* Ti3Mo2Ni [P4/mmm]: r²SCAN (remark: without LO-TO splitting) maximum zone-center phonon frequency (no LO-TO splitting) 290 1/cm
* CaY2Zn2Au [I4mm]: MACE-MPA-0 (machine-learned potential) (remark: without LO-TO splitting) maximum zone-center phonon frequency (no LO-TO splitting) 177 1/cm
* ScNbO4 [C2/c]: SevenNet-0 (machine-learned potential) (remark: without LO-TO splitting) maximum zone-center phonon frequency (no LO-TO splitting) 771 1/cm
* KRb3Cl4F4 [Amm2], [001]–[100] shear strain: +5.4%: HSE (remark: without LO-TO splitting) maximum zone-center phonon frequency (no LO-TO splitting) 485 1/cm